DFT results

- Pt2SSe2Te (P21), sheet, 3 layers: r2SCAN+rVV10 (remark: doubtful) electron affinity 4.99 eV
- ScOCl, Te_Cl center in a sheet, 1 out of 8: rSCAN (remark: doubtful) electron affinity 5.90 eV